Within r2SCAN, rhombohedral Ca$_3$Ni$_2$Al$_7$ (No. 166) is found to have a formation energy of -0.42 eV per atom.

tetragonal La$_3$Cu$_2$Zn (No. 123) was studied in r2SCAN, where its modulus of elasticity in shear equals 22.4 GPa, its E equals 59.1 GPa, its transverse contraction ratio equals 0.32, its mass density equals 6.75 g cm⁻³, its inverse volume compressibility equals 54.1 GPa and its A$_U$ equals 0.14.

tetragonal HfIr$_4$Zn$_2$Sn (No. 123) was studied in r2SCAN, where its mean imaginary part of the interband dielectric function from 800 to 2500 nm equals 36.

tetragonal MoCo$_2$Pt (No. 119) was studied in r2SCAN, where its net μ$_{spin}$ (SOC) equals 2.77 μB per formula unit.

Within r2SCAN+rVV10, CsTl2Sn2Cl7 (Imm2) is found to have a calculated lowest direct bandgap including spin-orbit interaction of 2.25 eV.

Heusler Ni$_2$MnGe was studied in r2SCAN, where its modulus of elasticity in shear equals 35.2 GPa, its E equals 98.8 GPa, its transverse contraction ratio equals 0.41, its mass density equals 8.48 g cm⁻³, its inverse volume compressibility equals 174 GPa and its A$_U$ equals 16.

Within r2SCAN+rVV10 shifted to the HSE06 gap, orthorhombic C$_3$H$_3$F$_3$NNaO$_3$S (No. 62) is found to have a static refractive index n(0) of 1.49, a high-frequency dielectric constant of 2.23, a 589 nm refractive index of 1.50, an optical birefringence (λ → ∞) of 0.044, a birefringence (λ = 589 nm) of 0.047 and an Abbe number of 73.

Within r2SCAN, hexagonal Hf$_6$FeSi$_2$ (No. 189) is found to have a volume of 18.6 A^3/atom.

Within HSE06, trigonal RbKCeF$_6$ (No. 163) is found to have a calculated smallest direct gap of 5.56 eV, a calculated E$_g$^SOC of 5.39 eV and a calculated lowest direct bandgap including spin-orbit interaction of 5.39 eV.

Y3N2S (P-3m1) was studied in r2SCAN, where its 400–700 nm absorption cross section per volume of a sphere in water in the small-particle limit equals 12 μm²/μm³ and its 700–1350 nm absorption cross section per volume of a sphere in water in the small-particle limit equals 26 μm²/μm³.

SmRhSn (P-62m) was studied in r2SCAN, where its electron occupation of the 5d subshell per samarium atom equals 2.2, its samarium 5d band centre (filled states only, Fermi level at zero) equals -2.26 eV, its electron occupation of the 4d subshell per rhodium atom equals 8.4, its rhodium 4d band centre (filled states only, Fermi level at zero) equals -2.22 eV, its electron occupation of the 5s subshell per tin atom equals 1.3 and its tin 5s band centre (filled states only, Fermi level at zero) equals -7.65 eV.

Within r2SCAN, trigonal Hf$_4$InAlC$_2$ (No. 164) is found to have a hafnium 5d density of states at the Fermi energy per eV per hafnium atom of 0.41, an indium 5s density of states at the Fermi energy per eV per indium atom of 0.028, an indium 5p density of states at the Fermi energy per eV per indium atom of 0.11, an aluminum 3p density of states at the Fermi energy per eV per aluminum atom of 0.13 and a carbon 2p density of states at the Fermi energy per eV per carbon atom of 0.031.

Within r2SCAN+rVV10, orthorhombic TbSeBr (No. 59) (remark: 4f levels left out) is found to have an energy above hull (E$_{hull}$) of 8 meV atom⁻¹ and a mass density of 5.72 g cm⁻³.

Heusler PrAu2In was studied in r2SCAN, where its interband ε$_2$ at 3 eV equals 8.5 and its interband ε$_2$ at 5 eV equals 6.2.

monoclinic C$_6$H$_8$O$_6$ (No. 4) was studied in r2SCAN+rVV10, where its electron occupation of the 2p subshell per carbon atom equals 2.3, its occupied C 2p band centre relative to the VBM equals -5.32 eV, its electron occupation of the 1s subshell per hydrogen atom equals 0.6, its occupied H 1s band centre relative to the VBM equals -5.40 eV, its electron occupation of the 2p subshell per oxygen atom equals 4.6 and its occupied O 2p band centre relative to the VBM equals -3.55 eV.

tetragonal CdZnGe$_2$As$_4$ (No. 82) was studied in r2SCAN, where its modulus of elasticity in shear equals 36.6 GPa, its E equals 92.6 GPa, its transverse contraction ratio equals 0.26, its mass density equals 5.41 g cm⁻³, its inverse volume compressibility equals 65.2 GPa and its A$_U$ equals 0.56.

tetragonal Hf$_2$VB$_2$ (No. 127) was studied in r2SCAN, where its stiffness coefficient c$_{11}$ equals 358 GPa, its stiffness coefficient c$_{12}$ equals 90.1 GPa, its stiffness coefficient c$_{13}$ equals 112 GPa, its stiffness coefficient c$_{33}$ equals 331 GPa, its stiffness coefficient c$_{44}$ equals 174 GPa and its stiffness coefficient c$_{66}$ equals 154 GPa.

Within r2SCAN, orthorhombic Ag$_2$PbZrF$_8$ (No. 47) is found to have a valence-band separation E$_{v1}$ − E$_{v2}$ of 0.19 eV.

CaTa2O6 (Fm-3m) was studied in r2SCAN, where its valence-band separation E$_{v1}$ − E$_{v2}$ equals 0.00 eV.

hexagonal Hf$_2$Mn$_3$Ga (No. 194) was studied in r2SCAN, where its volume equals 16.4 A^3/atom.

tetragonal MgPt$_5$Te (No. 123) was studied in r2SCAN, where its R(450 nm) equals 61 %, its R(550 nm) equals 70 %, its R(633 nm) equals 69 % and its R(650 nm) equals 70 %.

monoclinic NH$_4$V(NH$_3$)O(PO$_4$) (No. 4) was studied in r2SCAN+U+rVV10, where its depth of the other spin channel's band edge below the valence band maximum equals 1.69 eV and its E$_{CBM}$(opposite spin) − E$_{CBM}$ equals 0.72 eV.

Ca4PtAu2 (R-3m) was studied in r2SCAN, where its mean atoms-in-molecules (AIM) basin volume for Ca equals 15.2 Å³, its mean atoms-in-molecules (AIM) basin volume for Pt equals 33.2 Å³ and its mean atoms-in-molecules (AIM) basin volume for Au equals 43.3 Å³.

CaNi2Ga (R-3m) was studied in r2SCAN, where its interband ε$_2$ at 0.5 eV equals 11, its interband ε$_2$ at 0.75 eV equals 6.6, its interband ε$_2$ at 1 eV equals 13, its interband ε$_2$ at 1.25 eV equals 16, its interband ε$_2$ at 1.5 eV equals 10 and its interband ε$_2$ at 2 eV equals 11.